First-principles data

Task: estimate the r2SCAN result for an O atom (bonded to 1 In, 1 Ga and 1 Zn; 2.80 Å from the defect) at an O vacancy holding one H (charge -1; as H on metal; the missing O was bonded to 1 In, 1 Ga and 1 Zn; nearest metals In at 1.5 Å, Ga at 1.6 Å, Ga at 2.6 Å, Ga at 3.5 Å and Ga at 3.6 Å) in InGaZnO4 (amorphous) (remark: such values missed their lab check; a learned potential made the glass; the structure isn't a minimum in HSE06; metals trap two of the electrons, and in HSE06 such forms are almost never as stable as charge +1; the sign means little, as η is near 1).
Answer: ¹⁷O quadrupole coupling C_Q (eQV_zz/h) 4.11 MHz and electric-field-gradient (EFG) asymmetry η 0.98